Computed values

- NbCo2Zn (Fm-3m), +1.2% biaxial strain in the (001) plane: HSE06 (remark: doubtful; without LO-TO splitting) highest optical phonon frequency at Γ 232 cm⁻¹
- orthorhombic Cd3ZnTe3S (No. 25), +1% strain applied along the [001] axis: Stillinger-Weber (force field) (remark: without LO-TO splitting) highest optical phonon frequency at Γ 391 cm⁻¹